First-principles data

optB88-vdW//rev-vdW-DF2 gives the reaction cyclo[C(CHCH2)CHCHCHCHCH]* → cyclo[C(CHCH)CHCHCHCHCH]* + H* on Ru(10-15) (remark: the same calculation in rev-vdW-DF2 missed its lab check) an Ea from the adsorbed reactant of 0.72 eV and an apparent activation barrier, referenced to the gas-phase reactant of -2.95 eV.
RPBE//rev-vdW-DF2 predicts that the reaction CNH* → CN* + H* on Mo(110) has an Ea from the adsorbed reactant of 0.87 eV.
rev-vdW-DF2 predicts that BH2OC(CH3)(CHC(CH3)(O))* → acac* + BH2* on Rh(211) (acac: acetylacetonate) (remark: this method missed its lab check) has an Ea from the adsorbed reactant of 0.86 eV and an apparent activation barrier, referenced to the gas-phase reactant of -1.73 eV.
rev-vdW-DF2 predicts that the surface reaction Mo(CO)2(ads) → Mo(CO)(ads) + CO(ads) on Mo/N-terminated β-Mo2N(001) (remark: this method missed its lab check; the surface itself rearranges; the saddle has no imaginary mode on a rigid slab) has an Ea from the adsorbed reactant of 1.07 eV.